Simulation summary

PBE0-D3(BJ)//ωB97X-D3(BJ) gives the gas-phase dissociative electron attachment e⁻ + Al(iBu)Cl2 → AlCl2 + iBu⁻ (remark: not checked against measurements) a 0 K thermochemical limit for the reaction of 3.34 eV.